Co substituting for Si at the coincidence interface of B20 CoSi(001) with TiN(001), substituting on the most open Si site, one antisite atom per 0.77 nm², matched at 4:9 surface cells, rotated by 0°, TiN strained by -2.4% and -2.4% / r2SCAN (remark: not checked against measurements; an idealized interface, with no sites tried inside the TiN; the host has moments that may be an artifact; the interface was relaxed in a higher electronic state) / E_seg relative to a substitutional site in bulk CoSi (negative if bound) -0.49 eV
Si substituting Co at the coincidence heterointerface of B20-structure CoSi(001) with O-terminated α-quartz SiO2(0001), one antisite atom per 1.54 nm², 8:7 coincidence of surface cells, 0° rotation, SiO2 strained by 2.9% and 1.8% / RPBE (remark: not checked against measurements; an idealized interface, with no sites tried inside the SiO2; the partner has distorted; the host has moments that may be an artifact; the interface was relaxed in a higher electronic state) / segregation energy at the most stable site, relative to a substitutional site in bulk CoSi (negative = favorable segregation) -3.47 eV